Computed values

Task: estimate the DFT-PBEsol result for the point defect Mn_Zr (next to 4 Hf and 8 Zr) in Zr6HfMg (#123) (1 in 24).
Answer: density of states within about 0.4 eV of the Fermi level 1.183 states/eV per atom, spin polarisation near the Fermi level -0.56 % and largest spin moment on one atom 3.442 μB

Q: What does DFT (r2SCAN) give for the point defect V_Ni[0] (4-fold site) in IrNi3La2Ge4 (#99) (30-atom cell)?
A: The density of states within about 0.4 eV of the Fermi level is 0.599 states/eV per atom.

Q: What does HLE17 give for the point defect He_i[0] in Ti2Ba2O5 (#123) (36-atom cell)?
A: The density of states within about 0.4 eV of the Fermi level is 0.446 states/eV per atom.

Q: What does TM give for the point defect Si_i[0] in GaRh3La2Si4 (#115) (30-atom cell)?
A: The density of states within about 0.4 eV of the Fermi level is 0.468 states/eV per atom.

Task: estimate the hybrid DFT (HSE06) result for the point defect V_Ga[0] (4-fold site) in Ga5ZnO8 (#119) (28-atom cell).
Answer: density of states within about 0.4 eV of the Fermi level 0.174 states/eV per atom

Task: estimate the rVV10 result for the point defect P_S (next to 2 Mo and 1 V) in MoTiV2S8 (#25) (6.25% P).
Answer: density of states within about 0.4 eV of the Fermi level 0.559 states/eV per atom and largest spin moment on one atom 0.802 μB

Q: What does DFT (r2SCAN) give for the point defect Au_Mg[0] in AuPd9Mg2 (#123) (24-atom cell)?
A: The density of states within about 0.4 eV of the Fermi level is 0.863 states/eV per atom.

Q: What does TASK give for a neutral V-on-Ga antisite in V6Ga2C (I4/mmm) (36-atom cell) (remark: doubtful: the average over energy may be far from the value at the Fermi level itself, and can even change the other way)?
A: The density of states within about 0.4 eV of the Fermi level is 0.704 states/eV per atom.

Task: estimate the DFT (LDA) result for Cu2Mg2Sc (#2) (remark: doubtful: the cells may differ in a second way, such as a distortion that only some of them made, so their differences needn't come from the stated change).
Answer: density of states within about 0.4 eV of the Fermi level 0.489 states/eV per atom

Q: What does hybrid DFT (HSE06) give for the point defect Ge_Ga (next to 2 Co and 3 Ga) in Ga6CoLa (#123) (1 in 24)?
A: The density of states within about 0.4 eV of the Fermi level is 0.261 states/eV per atom.

Task: estimate the BEEF-vdW result for the point defect Sn_Zr[0] (14-fold site) in Sn2Zr6O (#128) (36-atom cell).
Answer: density of states within about 0.4 eV of the Fermi level 0.750 states/eV per atom

Q: What does DFT-PBEsol give for the point defect V_N[0] in HfN (#194) (36-atom cell)?
A: The density of states within about 0.4 eV of the Fermi level is 0.261 states/eV per atom.

Q: What does r²SCAN+D3(BJ) give for InBi (I4/m)?
A: The density of states within about 0.4 eV of the Fermi level is 0.493 states/eV per atom.

Q: What does hybrid DFT (HSE06) give for the point defect Si_Al in AlGa4Rh (#140) (1 in 4) (remark: doubtful)?
A: The density of states within about 0.4 eV of the Fermi level is 0.246 states/eV per atom.

Q: What does rMS-RPBEl give for Mg substituting for Ga in Cr2GaC MAX phase (P63/mmc) (1 in 8)?
A: The density of states within about 0.4 eV of the Fermi level is 0.739 states/eV per atom.

Q: What does DFT (LDA) give for Al2Cu2CoPtTa2 (#115)?
A: The density of states within about 0.4 eV of the Fermi level is 0.385 states/eV per atom.

Task: estimate the WC result for the point defect Ag_Ti in B2 CoTi (#221) (25% Ag).
Answer: density of states within about 0.4 eV of the Fermi level 0.789 states/eV per atom, net spin moment of the cell 0.000 μB and largest spin moment on one atom 0.000 μB

Task: estimate the DFT (r2SCAN) result for PtNiHf4Si6 (#42).
Answer: density of states within about 0.4 eV of the Fermi level 0.270 states/eV per atom and energy of mixing from Hf2NiSi3 and Hf2PtSi3 in the Fmmm structure 2.787 meV/atom

Q: What does hybrid DFT (HSE06) give for the point defect Se_Te in InZrTe (#129) (1 in 8)?
A: The density of states within about 0.4 eV of the Fermi level is 0.411 states/eV per atom.

Q: What does hybrid DFT (HSE06) give for YPt2Ge (Pnma)?
A: The density of states within about 0.4 eV of the Fermi level is 0.282 states/eV per atom.

Q: What does r²SCAN+rVV10 give for the point defect Ag_Ni (4-fold site) in GaNi3Ca2Si4 (#21) (1 in 9)?
A: The density of states within about 0.4 eV of the Fermi level is 0.342 states/eV per atom.

Q: What does DFT (r2SCAN) give for Pt2TaS3Se3 (#156)?
A: The density of states within about 0.4 eV of the Fermi level is 0.229 states/eV per atom.

Task: estimate the DFT (r2SCAN) result for the point defect Mn_Cu[0] in MnCuSeTe (#8) (32-atom cell).
Answer: density of states within about 0.4 eV of the Fermi level 0.463 states/eV per atom, spin polarisation near the Fermi level 3.59 %, net spin moment of the cell 4.137 μB and largest spin moment on one atom 4.301 μB

Task: estimate the DFT (r2SCAN) result for the point defect O_B in Cu5Pd5B2 (#216) (1 in 4).
Answer: density of states within about 0.4 eV of the Fermi level 0.320 states/eV per atom

Task: estimate the DFT (LDA) result for the point defect Cl_O in TiLaO3 (#167) (1 in 18).
Answer: density of states within about 0.4 eV of the Fermi level 0.511 states/eV per atom

Q: What does DFT-PBEsol give for Pd12PtCuVTa (#71)?
A: The density of states within about 0.4 eV of the Fermi level is 0.896 states/eV per atom, the shear modulus (Hill average) is 78.50 GPa, the Young's modulus (Hill average) is 210.1 GPa, the highest zone-centre vibration of the computed cell is 226.1 cm⁻¹, the energy of mixing from V2CuPtPd12 and Ta2CuPtPd12 in the I4/mmm structure is 2.059 meV/atom and the Poisson's ratio (Hill average) is 0.338.

Task: estimate the DFT-PBEsol result for HoIn3 (Pm-3m) (remark: doubtful).
Answer: density of states within about 0.4 eV of the Fermi level 1.591 states/eV per atom

Task: estimate the SOGGA result for the point defect In_Au in AuZr (#129) (1 in 16).
Answer: density of states within about 0.4 eV of the Fermi level 0.550 states/eV per atom

Q: What does r²SCAN+SOC give for Ta substituting for Ca in CaMgLa2 (P4/mmm) (1 in 8)?
A: The density of states within about 0.4 eV of the Fermi level is 1.182 states/eV per atom.

Task: estimate the DFT (r2SCAN) result for AlNi4Sr2Ge3 (#115).
Answer: density of states within about 0.4 eV of the Fermi level 0.663 states/eV per atom

Task: estimate the HISS result for W substituting for Sc in CrB-type ScSi (Cmcm) (1 in 14).
Answer: density of states within about 0.4 eV of the Fermi level 0.364 states/eV per atom

Q: What does SOGGA give for In substituting for Si in VCrIrSi (F-43m) (12.5% In)?
A: The density of states within about 0.4 eV of the Fermi level is 0.599 states/eV per atom.